With PBE0-D3(BJ)//ωB97X-D3(BJ), we obtain for the product complex of the gas-phase protolysis TaH2(CH3O)Cp2 + CH3OH → TaH(CH3O)2Cp2 + H2 (S = 0) (remark: not checked against measurements) an enthalpy at 298 K with respect to the infinitely separated reactants of -43.9 kJ/mol.